| compound | system | method | Ge-O distance at the transition state (a bond that the reaction forms) [Å] | Ge-H distance at the transition state (a bond that the reaction forms) [Å] | scissile O–H bond length in the transition structure [angstrom] | scissile Ge–Ge bond length in the transition-state geometry [angstrom] |
|---|---|---|---|---|---|---|
| (2×1) Ge(100) with one hydrogen atom chemisorbed on each atom of the surface dimers | etch step (*Ge)2(*GeH)Ge(OH) + H2O(g) → (*Ge)2Ge(OH)2 + *GeH2 (H2O breaking the Ge-Ge dimer bond), 1.28 nm² supercell | r²SCAN+rVV10 | 2.14 | 2.45 | 0.98 | 3.20 |